DFT results

wurtzite AlN (P63mc), Si on Al's site next to interstitial N, charge -1, spin 1/2, about C1 symmetry, nucleus: Al with 4 N at 1.86 to 1.90 Å, 4.98 Å from the atom with the most spin
functional: HSE06
remark: this charge is never the stable one
²⁷Al nuclear quadrupole coupling constant (NQCC): 2.83 MHz
nuclear quadrupole coupling asymmetry η: 0.53
net spin within the atom's Voronoi cell: 0.007 electrons
integrated s spin density inside the atomic PAW sphere: 0.003 electrons
atomic p spin population ρ_p (PAW sphere): 0.002 electrons

α-Al2O3 (R-3c), C on Al's site next to C on Al's site, charge +3, spin 1/2, about C1 symmetry, nucleus: Al with 5 O at 1.82 to 1.99 Å, 1.99 Å from the atom with the most spin
functional: HSE06
²⁷Al nuclear quadrupole coupling constant (NQCC): 8.09 MHz
nuclear quadrupole coupling asymmetry η: 0.83
net spin within the atom's Voronoi cell: -0.006 electrons
integrated s spin density inside the atomic PAW sphere: -0.002 electrons
atomic p spin population ρ_p (PAW sphere): -0.003 electrons
d-projected spin magnetization within the atom's PAW sphere: -0.002 electrons